According to LC-ωPBE-D3(BJ)/SMD//B3LYP-D4, Si–N scission by H2O (aq, H3PO4-assisted) at corner SiF-NH of cage Si4(NH)6 (Si3N4 cluster model, H at other corners) (1 M etchant, 3 more waters treated explicitly, associative channel) (remark: this method missed its lab check) has a Gibbs energy of the second intermediate relative to the separated reactants (adduct, 25 °C) of -33.4 kJ/mol.

At the ωB97M-V/SMD//B3LYP-D4 level, Ga–Sb bond cleavage in Ga(OH)2(H2O)-SbH2 (a cluster model of GaSb) by HF in aqueous solution (microsolvated by 3 extra waters, 1 mol/L etchant, metal binds the entering ligand first) (remark: this method missed its lab check; includes the metal's uptake of water; the metal may hold too few waters) shows a Gibbs energy of the second intermediate relative to the separated reactants (with the bond broken and a new group other than water on the metal, 25 °C) of 52.7 kJ/mol and a Gibbs energy of the third transition state relative to the separated reactants (H transfer, 25 °C) of 70.5 kJ/mol.